low-cristobalite SiO$_{2}$ (101) facet terminated by single silanols at 4.9/nm², surface O atom (bonded to H and Si, and to Hf of the adsorbate; level with the adsorbate-free surface's top heavy atom) beside the adsorbed product of the step O-HfCl3* + AcOH → O-HfCl2(OAc)* + HCl (earlier: HfCl4 binds at O-H and loses Cl as HCl), areal coverage of 0.61 per square nanometer by r2SCAN+rVV10 (remark: the product may have lower forms) → d(O–H) 0.97 Å, d(O–Si) 1.67 Å, distance from surface O to the bonded Hf atom of the adsorbate 2.37 Å
hydroxyl-covered (0001) face of alpha-Al$_{2}$O$_{3}$ bearing 15.3 bridged OH groups per square nanometre, surface O atom (bonded to H and 2 Al, and to Ga of the adsorbate; donating 2 H bonds to O; level with the adsorbate-free surface's top heavy atom; one of 3 alike) beside the adsorbed product of the step O-H* + Ga2Cl6 → O-Ga2Cl5* + HCl, areal coverage of 0.73 per square nanometer by r2SCAN+rVV10 (remark: the product may have lower forms) → d(O–H) 0.99 Å, min. O-Al bond distance 1.89 Å, longest O-Al bond distance 2.02 Å, distance from surface O to the bonded Ga atom of the adsorbate 2.02 Å, shortest donated H-bond distance d(H···O) 2.04 Å
hydroxyl-terminated wurtzite ZnO(0001) with bridging OH at a surface density of 5.6 nm⁻², surface O atom (bonded to H and 2 Zn; accepting an H bond from O; 0.1 Å above the adsorbate-free surface's top heavy atom; one of 2 alike) beside intact adsorbed Hf(NMe2)4, areal coverage of 0.92 per square nanometer by r2SCAN+rVV10 (remark: the slab has an unscreened polarization field; a bond of the surface opens) → d(O–H) 0.96 Å, min. O-Zn bond distance 2.03 Å, longest O-Zn bond distance 2.06 Å, H···acceptor distance of the hydrogen bond accepted from O 2.28 Å
clean Pt(111) surface, O atom (bonded to H and C) of intact adsorbed acetic acid, areal coverage of 0.94 per square nanometer by r2SCAN+rVV10 → d(O–H) 1.00 Å, d(O–C) 1.30 Å, vertical position with respect to the top non-H surface atom prior to adsorption 2.9 Å